First-principles data

cubic Ti<sub>3</sub>Sc<sub>2</sub>Ca<sub>3</sub>O<sub>12</sub> (space group Ia-3d, no. 230)
functional: r²SCAN
ε<sub>∞</sub> (r2SCAN): 3.93

orthorhombic SrCu<sub>2</sub>SnSe<sub>4</sub> (copper strontium tin selenide) (space group Ama2, no. 40)
functional: r2SCAN+rVV10
D<sub>calc</sub>: 5.48 g/cm^3
decomposition energy (negative if stable): 29 meV atom⁻¹
cohesive energy (E<sub>coh</sub>): 3.89 eV/atom

BaGe3 (space group P63/mmc)
functional: r²SCAN
spectral width of the hyperbolic region: 1.47 eV
C* (CIE L*C*h): 1
CIE L*: 78
CIELAB red–green component: -1
b*: -1
lowest plasma energy ħω_p over all polarisations: 2.53 eV

stannite Cu2CdSnS4 (space group I-42m)
functional: r²SCAN
max(⟨m<sub>e</sub>*⟩, ⟨m<sub>h</sub>*⟩): 0.90 m_e